DFT results

r2SCAN+rVV10 run on orthorhombic CuTi2SbO6 (space group Cmmm, orthorhombic) finished: maximum local magnetic moment = 0.45 μB, net magnetization = 0.06 T, absolute spin polarisation at the Fermi level = 84 %, energetic preference for ferromagnetism over the lowest-lying alternative ordering = 12 meV per magnetic atom
r2SCAN+U run on orthorhombic MnVBO4 (space group Pnma, orthorhombic) finished: volume per atom = 9.5 Å³ per atom
DFT (r2SCAN) run on In2MoO6 (space group P42/mnm) finished: G = 74 GPa, Young's modulus = 197 GPa
DFT (r2SCAN) run on monoclinic V2GeAs (space group P21/m, monoclinic) finished: ρ = 6.49 g/cc, energy relative to the most stable decomposition products = 103 meV atom⁻¹, cohesion energy = 4.42 eV/atom, density of states at the Fermi level = 0.32 per eV per atom
DFT (r2SCAN) run on triclinic barium dimolybdate (BaMo2O7) (space group P-1, triclinic) finished: volume per atom = 15.5 Å³ per atom
r2SCAN+rVV10 run on orthorhombic Ca3IrO5 (space group Pnnm, orthorhombic) finished: maximum local magnetic moment = 0.47 μB, net magnetization = 0.00 T, energetic preference for ferromagnetism over the lowest-lying alternative ordering = -1 meV per magnetic atom
DFT (r2SCAN) run on orthorhombic Ta2Mn3Fe (space group Amm2, orthorhombic) finished: G = 116 GPa, Young's modulus = 282 GPa
DFT (r2SCAN) run on Mg3Zn2O5 (space group C2/m) finished: formation energy per atom = -2.40 eV/atom
DFT (PBEsol) run on orthorhombic YPt (space group Cmcm, orthorhombic), compare: structure finished: PBEsol band gap = 0.00 eV
r2SCAN+U run on AuV3O6 (space group Pm) finished: volume per atom = 11.8 Å³ per atom
DFT (r2SCAN) run on rhombohedral Mn2Co3Ge (space group R-3m, rhombohedral), (10-17) slab finished: specific surface energy = 1.95 J/m²
DFT (PBEsol) run on hexagonal MnFeC (space group P63mc, hexagonal), (20-23) slab, no spin finished: specific surface energy = 3.49 J/m²
r2SCAN+rVV10 run on Bi2FeMoO7 (space group Cc) finished: maximum local magnetic moment = 3.60 μB, net magnetization = 0.00 T, energetic preference for ferromagnetism over the lowest-lying alternative ordering = -72 meV per magnetic atom
DFT (r2SCAN) run on orthorhombic Ga2Mo3N6 (space group Cmcm, orthorhombic) finished: ρ = 7.14 g/cc, cohesion energy = 5.13 eV/atom
r2SCAN+U run on Ca2Cu3Mn3Ti2Tc6O24 (space group R-3) finished: volume per atom = 10.7 Å³ per atom
DFT (r2SCAN) run on orthorhombic silicon(IV) fluoride (SiF4) (space group Pbcn, orthorhombic) finished: formation energy per atom = -3.38 eV/atom
DFT (r2SCAN) run on cubic Na7VO6 (space group P213, cubic) finished: G = 23 GPa, Young's modulus = 60 GPa
derived from the RPA on a second structure type (on r2SCAN's orbitals) run on tetragonal magnesium telluride (MgTe) (space group P4/nmm, tetragonal) finished: magnitude of the RPA total-energy difference relative to the rocksalt (B1) phase = 59 meV atom⁻¹
DFT (r2SCAN) run on A-type lanthanum sesquioxide, (11-22) slab finished: specific surface energy = 1.00 J/m²
DFT (r2SCAN) run on monoclinic Ba3RhAs3 (space group C2/m, monoclinic) finished: ρ = 5.59 g/cc, energy relative to the most stable decomposition products = 38 meV atom⁻¹, cohesion energy = 4.05 eV/atom, density of states at the Fermi level = 0.35 per eV per atom
r2SCAN+U run on orthorhombic Cu3WO5 (space group Pma2, orthorhombic) finished: formation energy per atom = -1.28 eV/atom
r2SCAN+U run on Ni3CoFeRuO8 (space group R3m) finished: maximum local magnetic moment = 3.73 μB, net magnetization = 0.00 T, energetic preference for ferromagnetism over the lowest-lying alternative ordering = -148.6 meV per magnetic atom
r2SCAN+rVV10 run on orthorhombic Ni2InBi3 (space group Cmcm, orthorhombic) finished: ρ = 10.38 g/cc, cohesion energy = 3.44 eV/atom, density of states at the Fermi level = 0.40 per eV per atom
DFT (r2SCAN) run on monoclinic NiZn2Al (space group P21/m, monoclinic) finished: ρ = 6.60 g/cc, energy relative to the most stable decomposition products = 38 meV atom⁻¹, cohesion energy = 3.12 eV/atom, density of states at the Fermi level = 0.26 per eV per atom
r2SCAN+rVV10 run on YRu3P4 (space group P21/c) finished: volume per atom = 15.2 Å³ per atom
DFT (r2SCAN) run on orthorhombic Sr2CuNiCoFeN4 (space group Pccm, orthorhombic) finished: volume per atom = 12.9 Å³ per atom
r2SCAN+rVV10 run on triclinic Y2PtSe4 (space group P-1, triclinic) finished: formation energy per atom = -1.55 eV/atom
a study of an altermagnet's splitting in HSE06 (with r2SCAN+U's k-mesh correction) run on Cr3O4 (space group I41/amd) (remark: from a coarse k-mesh) finished: average altermagnetic spin splitting (HSE06) = 0.031 eV
r2SCAN+U run on FeZrO4 (space group P1) finished: formation energy per atom = -2.56 eV/atom
DFT (r2SCAN) run on trigonal Fe2Co3Si (space group P-3m1, trigonal) finished: volume per atom = 11.2 Å³ per atom
DFT (r2SCAN) run on TaNb2C3 (space group C2/m) finished: B_0 = 321 GPa
DFT (r2SCAN) run on orthorhombic Pt4Au5P (space group Cmcm, orthorhombic) finished: ρ = 18.19 g/cc, energy relative to the most stable decomposition products = 16 meV atom⁻¹, cohesion energy = 4.46 eV/atom, density of states at the Fermi level = 0.34 per eV per atom